Calculated properties

formula & space group & system & theory & remark & result & experimental value \\
\hline
barium yttrium oxide (BaY2O4) & Fd-3m, No. 227 & +1.5% (110) biaxial strain & r²SCAN & - & density 5.026 g/cm³; mean distance to the nearest neighbour 2.339 Å; shortest distance from O to its first shell of neighbours 2.302 Å; longest distance from O to its first shell of neighbours 2.537 Å; strain normal to the (110) plane -1.455 % & - \\
CoMn & Pm-3m, No. 221 & - & r²SCAN & - & density 8.249 g/cm³; mean distance to the nearest neighbour 2.460 Å; lattice constant a 2.841 Å; mean distance from the Co site to its 8 nearest neighbours 2.460 Å & - \\
GeBr2 & P212121 & - & rVV10 & doubtful & density 4.236 g/cm³; lattice constant c 8.221 Å & - \\
PbAs2S4 & R-3m, No. 166 & - & r2SCAN+rVV10 & - & density 5.285 g/cm³; mean distance to the nearest neighbour 2.623 Å; lattice constant a 3.744 Å; lattice constant c 37.69 Å; mean distance from the As site to its 6 nearest neighbours 2.611 Å & PbAs2S4 (sartorite, P21/c): density 5.1 g/cm³ (directly measured, natural mineral) \\
Fe3Ge & Pm-3m & -1.6% biaxial strain in the (001) plane & r²SCAN & - & density 8.201 g/cm³; mean distance to the nearest neighbour 2.551 Å; shortest distance from Fe to its first shell of neighbours 2.551 Å; longest distance from Fe to its first shell of neighbours 2.597 Å; strain normal to the (001) plane 1.943 % & - \\
MgAuSb & F-43m, No. 216 & - & r²SCAN & - & density 8.376 g/cm³; mean distance to the nearest neighbour 2.806 Å; lattice constant a 6.479 Å; mean distance from the Au site to its 8 nearest neighbours 2.806 Å & - \\
WVSiGe3 & Amm2, No. 38 & - & r²SCAN & - & density 9.268 g/cm³; mean distance to the nearest neighbour 2.631 Å; lattice constant a 4.609 Å; lattice constant b 4.625 Å; lattice constant c 8.083 Å; mean distance from the V site to its 10 nearest neighbours 2.670 Å & - \\
ordered K1.5Na0.5Se2O5 & Pm, No. 6 & - & r²SCAN & - & density 3.128 g/cm³; mean distance to the nearest neighbour 1.884 Å; lattice constant a 7.308 Å; lattice constant b 6.120 Å; β of the conventional cell 105.6 °; mean distance from the Se site to its first shell of neighbours 1.656 Å & - \\